DFT results

| compound | space group | theory | result |
|---|---|---|---|
| Rb2KCdF6 | P2_1/c | r2SCAN meta-GGA | site moments (Cd) 0.20 μB |
| Cs4K3NaBr8 | R-3m | r2SCAN+rVV10 | quadrupole coupling size (Na) 0.386 MHz; highest NQR line (Na) 0.193 MHz |
| AuIrTe4 | P2/m | r2SCAN+rVV10 | elastic constant (C44) 40.3 GPa; elastic constant (C55) 27.1 GPa; elastic constant (C66) 40.9 GPa; elastic constant (C15) 2.7 GPa; elastic constant (C25) -18.4 GPa; elastic constant (C35) -1.2 GPa |
| V4Mn5Si | P4/mmm | r2SCAN meta-GGA | plasma frequency 3.87 eV; rms Fermi velocity 4.53 ×10⁵ m/s; resistivity times mean free path 16.0 ×10⁻¹⁶ Ω m²; lowest plasma frequency 2.21 eV; highest plasma frequency 4.47 eV; resistivity times mean free path along best axis 12.5 ×10⁻¹⁶ Ω m² |
| Y3Sb2Se | Immm | r2SCAN+rVV10 | elastic constant (C11) 126 GPa; elastic constant (C12) 19.7 GPa; elastic constant (C13) 65.6 GPa; elastic constant (C22) 176 GPa; elastic constant (C23) 18.7 GPa; elastic constant (C33) 128 GPa |
| AlNbO4 | C2/m | r2SCAN meta-GGA | distance to the next valence band 0.09 eV |
| ordered K0.25Na0.75Br | Cmmm | r2SCAN+rVV10 | theoretical least direct gap 4.86 eV |
| RbCaBrCl2 | P4mm | r2SCAN+rVV10 | mean electron mass 0.42 m_e |
| cubic perovskite cesium europium trichloride | - | r2SCAN+U | mean spins with what they induce (Eu) 6.97 μB |
| C13H11ClO3S | P-1 | r2SCAN+rVV10 shifted to the HSE06 gap | onset of direct absorption at 1 per μm 4.64 eV; theoretical onset above band gap 0.16 eV; onset of direct absorption at 10 per μm 5.11 eV; direct absorption at 589 nm 0.00 per μm; efficiency of an ideal solar cell 0.5 μm thick by direct absorption 0.0 % |
| La5PdIn2 | Pbam | r2SCAN meta-GGA | mean Bader charge (La) 1.08 e; mean Bader charge (Pd) -1.92 e; mean Bader charge (In) -1.73 e |
| TiTaBi | P4/nmm | r2SCAN+rVV10 | colour CIELAB (L*) 72; colour CIELAB (a*) 3; colour CIELAB (b*) -6; colour CIELAB (C*) 6 |
| Y6IrAg5 | Cmmm | r2SCAN meta-GGA | resistivity times mean free path along worst axis 18.2 ×10⁻¹⁶ Ω m² |
| Ca4Si2O7F2 | P2_1/c | HSE06 hybrid DFT | theoretical least direct gap 6.55 eV; theoretical band gap with spin-orbit coupling 6.45 eV |
| CaMgIn3 | I-4m2 | r2SCAN meta-GGA | interband ε2 (0.5 eV) 15; interband ε2 (0.75 eV) 15; interband ε2 (1 eV) 21; interband ε2 (1.25 eV) 30; interband ε2 (1.5 eV) 28; interband ε2 (2 eV) 30 |
| Cr2MnGa | Imm2 | r2SCAN meta-GGA | mean Bader basin volume (Cr) 13.0 Å³; mean Bader basin volume (Mn) 13.8 Å³; mean Bader basin volume (Ga) 16.4 Å³ |